r2SCAN+rVV10 gives the reaction In-O + H2O → In-OH + H-O of one molecule with one In-O bond in In₂O₃ (amorphous) (at one 2.07 Å bond picked for a low transition state and for a low product, with the attacked In bonded to 5 O, and the leaving O to 3 In at angles of 90° and 143° to the bond, with the molecule beside it, before it reacts) (remark: a learned potential made the glass; other bonds change too) a Bader charge of the attacked In of 1.87 e, a Bader charge of the leaving O of -1.29 e, a Bader charge of the molecule's O of -1.34 e and a Bader charge of the transferred H of 0.62 e.